{"formula": "tetragonal YPt2O4", "sg": "I4_1/a", "xc": "r2SCAN", "ρ_calc [g/cm³]": 10.71, "formation energy ΔEcp relative to the most competing phases [meV atom⁻¹]": 18, "cohesive energy [eV atom⁻¹]": 5.65, "DOS at EF [per eV per atom]": 0.28}
{"formula": "orthorhombic iron diantimonide (FeSb2)", "sg": "Pnnm", "xc": "r2SCAN", "ρ_calc [g/cm³]": 7.84, "formation energy ΔEcp relative to the most competing phases [meV atom⁻¹]": 74, "cohesive energy [eV atom⁻¹]": 3.18, "DOS at EF [per eV per atom]": 0.29, "lab value": "density 8.27 g/cm³ (seinajokite, marcasite type)"}